Crystal & System & Method & Remark & ¹⁷O quadrupole coupling constant (C_Q) [MHz] \\
\hline
low-density a-InGaZnO₄ (ρ = 4.75 g/cm³) & O atom (bonded to 2 In and 1 Zn; 2.83 Å from the defect) at interstitial H (charge -1; as H on metal; nearest metals Ga at 1.6 Å, In at 2.9 Å, Zn at 2.9 Å, In at 3.1 Å and Zn at 3.1 Å) & LAK on r2SCAN geometries & such values missed their lab check; a learned potential made the glass; the structure isn't a minimum in HSE06; usually not the lowest form at this charge; includes a lasting rearrangement of the glass & 4.83 \\